Computed values

HSE06 on r2SCAN geometries predicts that an O atom (bonded to 2 In and 1 Ga; 2.67 Å from the defect) at interstitial H (charge -1; as a hydroxyl; nearest metals Zn at 2.6 Å, Zn at 2.7 Å, In at 2.7 Å, Ga at 3.1 Å and Ga at 3.3 Å) in amorphous InGaZnO4 (remark: such values missed their lab check; a learned potential made the glass; metals trap two of the electrons, and in HSE06 such forms are almost never as stable as charge +1; includes a lasting rearrangement of the glass) has a ¹⁷O quadrupolar coupling constant C_Q of 5.61 MHz.